## ScGaB2O6 (No. 148)
PET-OMat-S (machine-learned potential) results
B0: 171 GPa

## CoPd7 (No. 139)
EAM (force field) results
B0: 200 GPa

## MgHgGe2As4 (No. 82)
PBEsol results
B0: 59 GPa

## MgTiAg4 (Cmmm)
PBEsol results
B0: 111 GPa

## Be2PN3 (No. 36)
PET-OMat-S (machine-learned potential) results
B0: 216 GPa

## SiMnSe4 (No. 12)
rVV10 results
B0: 41 GPa

## Sc2PdRh (No. 123)
PET-OMat-S (machine-learned potential) results
B0: 122 GPa

## Ca2Cu3Ga (No. 166)
r2SCAN results
B0: 69 GPa

## TiCoGe (P63/mmc)
r2SCAN results
B0: 180 GPa

## Sc2Cu9Ga (No. 123), with the lattice vectors of Sc2Co9Ga
r2SCAN results
B0: 180 GPa

## C10H10F2CdN6O2 (No. 2)
rVV10 results
B0: 22 GPa

## TaRh5 (No. 65)
PBEsol results
B0: 287 GPa

## CsTlCu2Br4 (No. 23)
PBEsol results
B0: 9 GPa

## FeB2 (No. 191), with the lattice vectors of AlB2
vdW-DF2 results
B0: 118 GPa

## Pd6AuAg (P4/mmm)
r2SCAN results
B0: 170 GPa

## BaCdIn (No. 12)
PET-OMat-S (machine-learned potential) results
B0: 27 GPa